DFT results

Crystal & Symmetry & Functional & Remark & Formation energy from the elements [eV atom⁻¹] \\
\hline
molybdenum niobium selenide (Mo3NbSe8) & #187 & HSE06+D3(BJ) & doubtful: it includes the strain energy of another functional's geometry & -0.78 \\
manganese nickel silicide (Mn3NiSi4) & #146 & rMS-RPBEl & doubtful: it includes the strain energy of another functional's geometry & -0.41 \\
Zn9Ni2Au & P4/mmm & MACE-MPA-0 (machine-learned potential) & - & -0.14 \\
CuIn2SbSe2 & I-4m2 & MACE-MPA-0 (machine-learned potential) & - & -0.31 \\
cadmium mercury zinc sulfide (CdHgZn2S4) & #121 & HSE06 & doubtful: it includes the strain energy of another functional's geometry & -0.69 \\
W2MoSe4Te2 & P3m1 & r2SCAN+D3(BJ) & - & -0.47 \\
Mo3S2Se2 & #12 & PBEsol & - & -0.60 \\
HfCr2TiN2 & Pm & WC & doubtful: it includes the strain energy of another functional's geometry & -0.88 \\